a-InGaZnO4 cooled at a rate of 270 × 10¹² K/s, Ga atom (bonded to 4 O; 2.89 Å from the defect) at an O vacancy holding one H (charge +1; as H on metal; the missing O was bonded to 2 In, 1 Ga and 1 Zn; nearest metals In at 2.0 Å, Zn at 2.2 Å, In at 2.8 Å, Ga at 3.3 Å and Ga at 3.5 Å)
functional: r²SCAN
remark: such values missed their lab check; a learned potential made the glass; includes a lasting rearrangement of the glass
quadrupole coupling C_Q of ⁷¹Ga: 10.0 MHz
field-gradient asymmetry η: 0.64